Calculated properties

According to r2SCAN, Ir-193 Moessbauer spectrometry of CaIrO6Sn [No. 163] has an Ir Mössbauer isomer shift with respect to iridium metal of 0.90 mm/s.

At the r²SCAN+U level, O12PbPu3Tl2 [No. 2] shows a principal component of the electric field gradient at the thallium site of -8.60 ×10²¹ V/m², a (Vxx − Vyy)/Vzz at the Tl site of 0.56, a principal component of the electric field gradient at the lead site of -16.5 ×10²¹ V/m² and a (Vxx − Vyy)/Vzz at the Pb site of 0.26.

According to r2SCAN, B5InIr6 [No. 12] has a 5d orbital population per Ir atom (occupied states) of 7.9, a normalized first moment of the occupied Ir 5d projected density of states about EF of -3.73 eV, a 5s orbital population per In atom (occupied states) of 1.1, a normalized first moment of the occupied In 5s projected density of states about EF of -5.88 eV, a 5p orbital population per In atom (occupied states) of 1.6 and a normalized first moment of the occupied In 5p projected density of states about EF of -5.14 eV.

At the r²SCAN+SOC level, CrZr5 [No. 123] shows a Cr orbital moment for magnetization along the c axis of -0.032 μ_B and a Cr orbital moment for magnetization along the a axis of -0.032 μ_B.

At the r2SCAN level, LaSc2Mg [P4mm] shows a total magnetic moment per atom of 0.38 Bohr magnetons per atom.

According to r2SCAN, FeRh4Zn2Zr [No. 123] has a ⟨q_Bader⟩(Zr) of 1.71 e, a ⟨q_Bader⟩(Fe) of 0.72 e, a ⟨q_Bader⟩(Rh) of -0.76 e and a ⟨q_Bader⟩(Zn) of 0.31 e.

At the r²SCAN+rVV10 level, BaBi2Sn2 [No. 166] shows a calculated band gap of 0.00 eV.

According to r2SCAN, AgNbO6Te [No. 163] has a formation energy of -1.56 eV/atom.

According to r²SCAN+rVV10, Ag2K2Te3 [No. 63] has a principal component of the electric field gradient at the silver site of -3.73 ×10²¹ V/m² and a (Vxx − Vyy)/Vzz at the Ag site of 0.95.

At the r2SCAN level, C3Ga3Sc2Zr4 [No. 15] shows a Zr–C nearest-neighbor distance of 2.27 Å, a Sc–C nearest-neighbor distance of 2.34 Å and a Zr–Ga nearest-neighbor distance of 2.91 Å.

According to r2SCAN, AuF6Ra [No. 2] has an electron band mass of 26.00 mₑ.

At the r2SCAN level, IO8P2Rb [No. 12] shows a mean atomic volume of 15.6 A^3/atom.